Calculated properties

Calculations on flake-C13 adsorbed on Ru(0001) (flake-C13: three fused rings of six bare carbon atoms, around one that they share) with r2SCAN+rVV10//rev-vdW-DF2 (remark: the same calculation in rev-vdW-DF2 missed its lab check) yield a formation energy relative to CH$_4$(g) and H$_2$(g) of 22.00 eV. Calculations on cyclo-[CCHCHCHCHCH] on Al-terminated Al$_3$Ti(110) with rev-vdW-DF2 (remark: this method missed its lab check) yield a formation energy relative to CH$_4$(g) and H$_2$(g) of 6.46 eV. Calculations on Rh(Me-amd)(CO) adsorbed on Rh(111) (Me-amd: N,N'-dimethylacetamidinate) with r2SCAN+rVV10//rev-vdW-DF2 (remark: the same calculation in rev-vdW-DF2 missed its lab check; the slab's lower magnetic state isn't used) yield an E$_{form}$ (ref. Rh(s), CH$_4$(g), NH$_3$(g), H$_2$O(g), H$_2$(g)) of 4.98 eV. With HSE06 (relaxed in HSE06), we obtain for chlorine interstitial (Cl_i) in a-In-Ga-Zn-O with In:Ga:Zn = 10:1:1 (at a site where it rests at charge -1 as a chloride ion, with Cl bonded to In at 2.59 Å, In at 2.82 Å, In at 2.86 Å, In at 2.91 Å, Fermi level at the conduction band minimum, against ½Cl2) (remark: a learned potential made the glass; not checked against measurements; one site in one model) an E^f (q = -1) of 0.35 eV.